DFT results

gaseous GeCp(OH), name: (cyclopentadienyl)(hydroxo)germanium; B2GP-PLYP-D3(BJ)//ωB97X-D3(BJ) (remark: not checked against measurements); vertical ionization energy 8.81 eV; adiabatic ionization energy (the cation is rearranged) 8.24 eV; adiabatic electron affinity (the anion is rearranged) 0.29 eV; anion vertical detachment energy (the anion is rearranged) 0.84 eV
β-Si3N4(0001) slab capped with 6.0 NH2/nm² and 6.0 NH/nm², etch step (*N)2(*NH)Si(OH) + HF(g) → (*N)2(*NH)SiF + H2O(g) (HF replacing OH), 1.50 nm² slab model; HSE06-D3(BJ)//r²SCAN+rVV10 with a ωB97M-V cluster correction (remark: r2SCAN+rVV10 missed its lab check on barriers); activation barrier (from the adsorbed state) 1.66 eV; transition-state energy (relative to the separated reactants) 1.01 eV; reverse barrier (from the adsorbed products) 1.72 eV
clean (100)-oriented TiN surface, MoO2Cl2 adsorbed, in-plane cell area 1.16 nm², pressure of the gas 10 Pa; transition-state theory on rev-vdW-DF2//r²SCAN+rVV10 (remark: not checked against measurements); log10 of the equilibrium fractional coverage by the intact molecule, ignoring reactions (250 °C) 0.0
the reaction 3 Ir(acac)3(g) + 5 SiH4(g) → Ir3Si5(s) + 9/2 CH3CHCH2(g) + 9 CH2CO(g) + 9/2 C2H4(g) + 9/2 CO2(g) + 10 H2(g), acac: acetylacetonate; ωB97M(2) with measured sublimation enthalpies and rev-vdW-DF2's formation energy of the solid (remark: the same calculation in ωB97M-V missed its lab check); reaction enthalpy at 298 K 9.69 eV
180° ferroelectric domain wall lying in the (21-30) plane of wurtzite Al0.833Ga0.167N, stepped IDB* (a kink each 2½ cells), propagating through movement of those kinks, one randomly drawn configuration (216 sites); HSE06 on r²SCAN+rVV10 geometries (remark: not checked against measurements); wall energy 302 mJ/m²
near-interfacial (V_O + 2 F) defect in the a-Al2O3/bixbyite In2O3(001) heterostructure, 2.4 Å inside the bixbyite In2O3 layer, measured from interface 1; HSE06 (remark: one site in one model; not checked against measurements); passivation reaction energy (negative if exothermic) exchanging atoms with F2 molecules (Fermi level at mid-gap of bixbyite In2O3) -4.63 eV; passivation reaction energy (negative if exothermic) from 2 HF, releasing H2 (Fermi level at mid-gap of bixbyite In2O3) 1.18 eV
amorphous SiO2 with 4.1 OH/nm², reaction O-H* + SiMe3(OEt) → O-SiMe2(OEt)* + CH4 (first ligand exchange), lateral cell area of 1.45 nm²; r²SCAN+rVV10 (remark: one patch of a glass that a learned potential made); length of the new Si-O bond in the product 1.68 Å
clean Si0.75Ge0.25(001)-2×1, strained to the lattice of Si (−1.0%), reaction Si2H6(g) → Si2H5* + H* (dissociative adsorption) at the two atoms of one dimer (bare Ge and bare Ge), 2.36 nm² cell; r²SCAN+rVV10 (remark: one random arrangement of the alloy); length of the new Si-Ge bond in the product 2.38 Å; length of the new H-Ge bond in the product 1.54 Å
amorphous In-Ga-Zn oxide (In:Ga:Zn = 10:1:1), O atom (bonded to 3 In and 1 Zn; 2.50 Å from the defect) at interstitial H (charge +1; as a hydroxyl; nearest metals In at 2.5 Å, In at 2.6 Å, In at 2.6 Å, In at 2.9 Å and In at 3.1 Å); HSE06 on r²SCAN geometries (remark: such values missed their lab check; a learned potential made the glass); quadrupole coupling C_Q of ¹⁷O 3.35 MHz
pre-reactive complex for WCl5 + Si(OOH)(OSiH3)3 → W(OOSi(OSiH3)3)Cl4 + HCl (gas phase), doublet; second reactant: a molecular model of a hydroperoxide; surface modeled: silica; ωB97X-D3(BJ); entropy at 298 K and 1 bar relative to the separated reactants -211.3 J/(mol K); W-O distance (additional bond between the two reactants) 2.20 Å; W-O Mayer bond order (additional bond between the two reactants) 0.34; total Hirshfeld charge on the first reactant's atoms -0.06 e; net spin population on the first reactant's atoms 0.97
the reaction CH2C(C)C(CHC)CHCHCC* → CCHCCHCHCC* + CH2CC* on Ru(10-11); rev-vdW-DF2; C-C distance in the transition state (breaking bond) 2.01 Å; magnitude of the transition state's imaginary frequency (rigid slab) 339 cm-1; net Bader charge on the adsorbate in the transition state -2.09 e; zero-point correction to the forward barrier -0.05 eV
Cu(111)-mediated dissociation AlH(N(CH3)3)_ad → Al(N(CH3)3)_ad + H_ad; optB88-vdW//rev-vdW-DF2 (remark: this method puts whole depositions too far uphill); reaction energy (each species adsorbed separately) 0.20 eV
Li-site Yb at the (11-20) 180° domain boundary in R3c LiNbO3, for the Y wall, with a charge-+2 defect at (0.25, 0.25, 0.25) in rhombohedral coordinates of the non-polar parent and a wall defect density of 1 per 82 Å²; r²SCAN+rVV10 (remark: not checked against measurements; uncorrected for its images' field, which can attract the wall); binding energy to the wall (positive if they attract) 0.026 eV; size of its energy difference between the two domains 0.000 eV
SrIrGe3 [I4mm], r2SCAN structure; r²SCAN with spin–orbit coupling + Boltzmann transport with a constant mean free path (remark: the same calculation in r2SCAN missed its lab check; the mean Hall coefficient's sign depends on the scattering that is assumed); apparent carrier density from the size of the mean Hall coefficient at 295 K 34.5 ×10²² cm⁻³; Hall mobility at 295 K per nm of mean free path 0.0904 cm²/(V s)
zincblende GaP, Ni_Ga; HSE06 (remark: this method missed its lab check on levels); zero phonon line (hole capture at charge -2) 1.68 eV; relaxation energy (hole capture at charge -2) 0.16 eV; mean phonon energy (hole capture at charge -2) 29 meV; lower bound on the Huang Rhys factor (hole capture at charge -2) 5.5; classical barrier to nonradiative capture (hole capture at charge -2) 3.63 eV; emission peak if radiative (hole capture at charge -2) 1.52 eV
Al0.75Sc0.25N (wurtzite), B content 8.33% of cation sites, (0001) film, 0% biaxial strain, one Al32Sc12B4N48 SQS, single-domain; LDA (remark: the same calculation in r2SCAN+rVV10 missed its lab check); piezoelectric constant d33,f of a clamped film (along its normal) 11.30 pm/V
non-crystalline InGaZnO4, 12 O atoms (those within 4 Å of the defect) at an O vacancy (charge 0; the missing O was bonded to 3 In and 1 Ga; nearest metals In at 1.7 Å, In at 2.2 Å, Ga at 2.2 Å, In at 2.3 Å and Ga at 3.5 Å); r²SCAN (remark: not checked against measurements; a learned potential made the glass; it may ionize in a larger cell); mean initial-state O 1s binding-energy shift (relative to the same atoms without the defect) 0.11 eV
gas-phase reaction Bi(OEt)3 → Bi(OH)(OEt)2 + C2H4; PBE0-D3(BJ); magnitude of the transition state's imaginary frequency 1815 cm-1; C-H distance in the transition state (breaking bond) 1.446 Å; O-C distance in the transition state (breaking bond) 1.816 Å; O-H distance in the transition state (forming bond) 1.213 Å
cubic W [Im-3m], sulfur interstitial at a screw dislocation with Burgers vector b = 1/2⟨111⟩, 1/2⟨111⟩ dislocation, line along ⟨111⟩, one defect every 8.2 Å along the dislocation; PBEsol; distance from S to its nearest atom (in the bulk) 2.12 Å; Löwdin charge of S (in the bulk) 0.38 e
HfI4 on bare C54-phase TiSi2(001), non-dissociative adsorption, θ = 0.64 nm⁻²; rev-vdW-DF2 (remark: the thin slab distorts; the surface is metastable, as it has a lower form); shortest bond from adsorbate Hf to surface Si 2.59 Å
SiMe4 adsorbed on fluorinated monoclinic HfO2(001), with 7.6 bridging F per nm², coverage 0.95 per nm², intact; rev-vdW-DF2//r²SCAN+rVV10 (remark: not checked against measurements; one of several forms of this termination; the surface is metastable, as it has a lower form); adsorption energy (negative if bound) -0.47 eV
wurtzite BeO [P63mc], P migration by the interstitial mechanism, path: the lowest for long-range travel, charge -1; PBEsol (remark: a rival form or path lies close; not checked against measurements); lowest principal value of the saddle's elastic dipole less the ground state's orientation average (positive if it expands the crystal) -9.4 eV; middle principal value of the saddle's elastic dipole less the ground state's orientation average (positive if it expands the crystal) 3.1 eV; highest principal value of the saddle's elastic dipole less the ground state's orientation average (positive if it expands the crystal) 11.3 eV
HBr on 2×1-reconstructed Si0.5Ge0.5(100) with both atoms of each dimer capped by one Cl, non-dissociative adsorption, θ = 0.82 nm⁻²; r²SCAN+rVV10 (remark: one random arrangement of the alloy); net Bader charge on the adsorbate 0.00 e; vacuum level shift on adsorption 0.21 eV
1,3-dimethylimidazol-2-ylidene adsorbed on hydroxylated α-Al2O3(0001), with 15.3 bridging OH per nm², coverage 0.73 per nm², intact; RPBE-D3//r²SCAN+rVV10 (remark: not checked against measurements); adsorption energy (negative if bound) -0.91 eV
thermal ALD of Rh on Rh(211) using Rh(C2H4)2(acac) and HCOOH, doses: 10 Pa for 2 s then 100 Pa for 10 s, with 5 s purges, acac: acetylacetonate; a mean-field microkinetic model on r²SCAN+rVV10//rev-vdW-DF2 (worse than guessing on published processes) (remark: this model missed its lab check; every site acts as a step edge in the model; the model has no sink for the precursor's carbon, so any that stays limits growth; the slab's lower magnetic state isn't used); lowest temperature of the ALD window (scanned from 50 to 400 °C) 350 °C
InN(11-20) clean surface, reaction Mg (adatom) + In (top layer) → Mg (top layer) + In (adatom) (incorporation of an adatom), lateral cell area of 1.40 nm²; r²SCAN+rVV10; Bader charge of the Mg atom (as an adatom) 1.14 e; Bader charge of the Mg atom (in the top layer) 1.67 e
the gas-phase dissociative electron attachment e⁻ + AlF3(CO) → AlF2(CO)⁻ (as loosely held pieces) + F; r²SCAN-D4//ωB97X-D3(BJ) (remark: not checked against measurements); thermochemical threshold energy at 0 K 5.23 eV
the gas-phase dissociative electron attachment e⁻ + GeH3(NMe2) → GeH2(NMe2)⁻ + H; B2GP-PLYP-D3(BJ)//ωB97X-D3(BJ) (remark: not checked against measurements); thermochemical threshold energy at 0 K 1.84 eV
amorphous In-Ga-Zn oxide (In:Ga:Zn = 1:3:2), O atom (of a hydroxyl; neighbours Ga at 1.99 Å (which has 5 O), Ga at 2.02 Å (4 O), In at 2.43 Å (5 O); H at 0.971 Å; 0.97 Å from the defect) at an O vacancy holding two H (charge +2; as one H on metal and a hydroxyl; the missing O was bonded to 2 In, 1 Ga and 1 Zn; nearest metals Ga at 1.7 Å, In at 2.2 Å, Zn at 2.6 Å, In at 2.7 Å and Ga at 3.7 Å); LAK on r²SCAN geometries (remark: such values missed their lab check; a learned potential made the glass); quadrupole coupling C_Q of ¹⁷O -6.61 MHz; field-gradient asymmetry η 0.22
cubic diamond (C), Ti_C; HSE06 (remark: less sure for a partly filled d or f shell; the host's gap may be too narrow; this method missed its lab check); transition level above valence band (0/-1) 4.12 eV; transition level below conduction band (0/-1) 1.17 eV
CH3C(CH2)N adsorbed on Si-terminated CoSi2(111); rev-vdW-DF2; shortest bond from adsorbate C to surface Si 1.96 Å; shortest bond from adsorbate N to surface Si 1.77 Å; shortest bond from adsorbate N to surface Co 1.94 Å; longest C-H bond length within the adsorbate 1.11 Å; longest C-C bond length within the adsorbate 1.50 Å; C-N bond length within the adsorbate 1.29 Å
SiMe3(NMe2) adsorbed on amorphous Si2N2O with 1.7 NH2, 3.4 OH and 3.4 NH per nm², non-dissociative adsorption, θ = 0.85 nm⁻²; r²SCAN+rVV10 (remark: one small patch, and a learned potential made the glass; the surface is metastable, as it has a lower form); net Bader charge on the adsorbate 0.05 e; vacuum level shift on adsorption -0.51 eV